DFT results

Within ωB97M-V//PBE0-D3(BJ), the gas-phase reaction Ge(NHMe)4 → GeH(NHMe)3 + HN=CH2 (remark: not checked against measurements) is found to have an enthalpy of activation, ΔH‡, at T = 298 K for one step of 308.0 kJ mol⁻¹, a G_TS − G_reactants at 298 K and 1 bar, single step of 311 kJ mol⁻¹, a G_TS − G_reactants at 500 K and 1 bar, single step of 313 kJ mol⁻¹ and a G_TS − G_reactants at 700 K and 1 bar, single step of 315 kJ mol⁻¹.
the gas-phase reaction PH3 + NH3 → PH2(NH2) + H2 was studied in ωB97M-V//PBE0-D3(BJ) (remark: not checked against measurements; the barrier from the reactants' complex may be much higher), where its enthalpy of activation at 298 K (one step, relative to separated reactants) equals 258.9 kJ mol⁻¹, its Gibbs free energy of activation at 298 K and 1 bar (one step, relative to separated reactants) equals 299 kJ mol⁻¹, its Gibbs free energy of activation at 500 K and 1 bar (one step, relative to separated reactants) equals 327 kJ mol⁻¹ and its Gibbs free energy of activation at 700 K and 1 bar (one step, relative to separated reactants) equals 354 kJ mol⁻¹.
the gas-phase reaction GaH2(OMe) → GaH3 + HCHO was studied in ωB97M-V//PBE0-D3(BJ) (remark: not checked against measurements; the saddle lies below the separated products), where its enthalpy of activation, ΔH‡, at T = 298 K for one step equals 142.0 kJ mol⁻¹, its G_TS − G_reactants at 298 K and 1 bar, single step equals 143 kJ mol⁻¹, its G_TS − G_reactants at 500 K and 1 bar, single step equals 144 kJ mol⁻¹ and its G_TS − G_reactants at 700 K and 1 bar, single step equals 145 kJ mol⁻¹.
the gas-phase silylation reaction NiCl2 + SiH4 → Ni(SiH3)Cl + HCl was studied in ωB97M-V//ωB97X-D3(BJ) (remark: not checked against measurements; the saddle lies below the separated products), where its enthalpy barrier at 298 K with respect to the free reactants on the triplet potential energy surface equals 110.1 kJ mol⁻¹.
Within PBE0-D3(BJ), the gas-phase reaction Mo(OMe)5 → MoH(OMe)4 + HCHO (remark: not checked against measurements; the saddle lies below the separated products) is found to have an enthalpy of activation, ΔH‡, at T = 298 K for one step of 193.7 kJ mol⁻¹ and a S_TS − S_reactants at 298 K and 1 bar, single step of -6 J/(mol K).
the gas-phase ligand exchange Al(CH3)2Cl + Si2H6 → AlH(CH3)Cl + CH3SiH2SiH3 was studied in PW6B95-D3(BJ)//ωB97X-D3(BJ) (remark: not checked against measurements), where its activation enthalpy at 298 K relative to the separated reactants on the singlet surface equals 83.5 kJ mol⁻¹.
Within PBE0-D3(BJ)//ωB97X-D3(BJ), the gas-phase insertion pathway from SiCl(CH3)3 + SiH2 to CH3SiH2SiCl(CH3)CH3 (remark: the same calculation in ωB97M-V missed its lab check on activation energies) is found to have an activation enthalpy at 298 K relative to the separated reactants on the singlet surface of 5.1 kJ mol⁻¹.
Within PBE0-D3(BJ)//ωB97X-D3(BJ), the gas-phase oxidative addition Ir(C2H4)Cp + CH3OH → IrH(C2H4)(CH3O)Cp (remark: the same calculation in ωB97M-V missed its lab check on activation energies) is found to have an activation enthalpy at 298 K relative to the separated reactants on the singlet surface of -12.0 kJ mol⁻¹.